Calculations on the (100) Bi3AsSe3 surface (P21/m, no. 11) (terminated by Se over Bi) with r2SCAN+rVV10 yield a γ_surf of 0.27 J/m².